Simulation summary

## zinc blende AsGa, silicon–vacancy defect pair (SiAs–VGa), charge -1, spin 1/2, about Cs symmetry, nucleus: As with 4 Ga at 2.45 to 2.47 Å, 4.0 Å from the atom with the most spin
HSE06 results
remark: this charge is never the stable one; the isotropic part lacks core polarization; in a test radical the isotropic part was over 25% off the all-electron value
isotropic part of the ⁷⁵As hyperfine interaction: 34.7 MHz
b(⁷⁵As) (anisotropic hf term, A∥ = a + 2b): 15.0 MHz